crystal; system; method; remark; result
clean (0001) surface of ruthenium; "reaction [C2H5S2]* + Ru(tmm)(CO)3 → [C2H5S2]Ru(tmm)(CO)2* + CO (Ru(tmm)(CO)3 = tricarbonyl(trimethylenemethane)ruthenium) at a full inhibitor layer of 1,2-ethanedithiol (bound by ethanedithiol → C2H5S2* + ½ H2; 3.2 per nm²), simulation cell cross-section 1.57 nm²"; r2SCAN+rVV10; "not checked against measurements; a spectator ligand has slipped on or left its metal"; energy of the adsorbed products relative to the separated reactants -0.90 eV
amorphous HfO2 with 6.7 OH per nm²; "reaction [C5H9O2]* + HfCl4 → Cl* + [C5H9O2]HfCl3* at a full inhibitor layer of pivalic acid (bound by tBuCOOH + OH* → C5H9O2* + H2O; 3.3 per nm²), less one molecule per cell,, 1.19 nm² cell"; rev-vdW-DF2//r2SCAN+rVV10; "not checked against measurements; in the adsorbed product the ligand only bridges to the surface; one patch of a glass that a learned potential made"; energy of the adsorbed products relative to the separated reactants -1.91 eV
TiN(100) (clean surface); "reaction [C4H9S]* + ZnEt2 → Et* + [C4H9S]ZnEt (ZnEt2 = diethylzinc) at a full inhibitor layer of butanethiol (bound by BuSH → C4H9S* + ½ H2; 5.6 per nm²), simulation cell cross-section 1.78 nm²"; optB88-vdW//r2SCAN+rVV10; "not checked against measurements; other bonds change too; the reference layer relaxed to a lower form"; reaction energy between isolated reactants and isolated products 2.25 eV
α-cristobalite SiO2(101) slab terminated by single silanols at a coverage of 4.9 nm⁻²; reaction O-H* + Hf(MeCp)2Me(OMe) → O-Hf(MeCp)2Me* + MeOH (Hf(MeCp)2Me(OMe) = methoxo(methyl)bis(methylcyclopentadienyl)hafnium), simulation cell cross-section 1.63 nm²; rev-vdW-DF2//r2SCAN+rVV10; not checked against measurements; "energy of the adsorbed products relative to the separated reactants -1.34 eV; reaction energy between isolated reactants and isolated products -0.67 eV; product desorption energy 0.68 eV"